When a HfTiInN(01-11) slab in P-3m1 is calculated with r2SCAN+rVV10, the E_surf is 1.9 J m-2.

When CaZrNi₂As₂ in P6₃/mmc is calculated with r2SCAN+rVV10, the net magnetization is 0.0 Bohr magnetons per atom.

When ZrSn₂O₆ in P4₂/mnm is calculated with r2SCAN meta-GGA, the shear modulus of elasticity is 97 GPa and the Young's modulus is 252 GPa.

We ran HSE06 hybrid DFT on CaLa2SnO6 in R-3 and found that its theoretical bandgap is 5.8 eV.

We ran r2SCAN meta-GGA on ZnBeSi₂N₄ in I-4 and found that its shear modulus of elasticity is 151 GPa and its Young's modulus is 370 GPa.

We ran r2SCAN meta-GGA on GeSi₇ in I2₁3 and found that its high-frequency dielectric constant ε∞ (r2SCAN) is 12.01.

Experimentally, BaCO3 (Pnma) has a formation enthalpy of -291.3 kcal/mol (witherite, single crystal, 298 K). We ran HSE06 hybrid DFT on witherite (BaCO3) in Pnma and found that its E_form is -2.4 eV/atom.

We ran HSE06 hybrid DFT on Ag₂BeSiSe₄ in Pc and found that its theoretical minimum direct energy gap is 2.53 eV and its theoretical SOC-corrected band gap is 2.47 eV.

We ran HSEsol on Lu₁₂Y₁₁MoO₂₆(O₂)₁₁ in Cm and found that its ρ_calc is 7.49 g/cm^3 and its decomposition energy (negative if stable) is 76 meV atom⁻¹.

We ran DFT (PBEsol) on SbTeSe₄ in P2/m (compare: mixture) and found that its volume V from the PBE functional revised for solids (PBEsol) is 26.09 Å^3/atom and its PBEsol formation energy is -0.088 eV/atom.

We ran r2SCAN+rVV10 on a Hf₄ON(11-1) slab in P2₁/c and found that its workfunction is 3.6 eV.

When an AgGa₃(NO₂)₄(NO₃)₁₆(10-1) slab in P1 is calculated with r2SCAN+rVV10 (remark: perhaps lowered by a distortion), the E_surf is 0.2 J m-2.

We ran G0W0 with spin-orbit coupling on Sn7GeO16 in Immm and found that its theoretical bandgap is 3.3 eV.

When interstitial Br in Bi2Te3 in C2/m is calculated with r2SCAN+rVV10, against HSE06's band edges, the donor ionisation energy (EC − ED) is 0.29 eV, the acceptor level above the VBM is 0.26 eV and the deepest defect level measured from the nearest band edge is 0.26 eV.

When Ni₂GaAs in P2₁/c is calculated with HSE06 hybrid DFT, the theoretical bandgap is 0.0 eV.

When an oxygen interstitial in Bi₄Te₃Se₃ in R3m is calculated with the study of a defect (r2SCAN+rVV10, against HSE06's band edges), the formation energy of the defect with the Fermi level at mid-gap, under growth conditions that favour it is 1.39 eV and the interstitial E_f at EF = Eg/2 (elemental chemical potential) is -0.54 eV.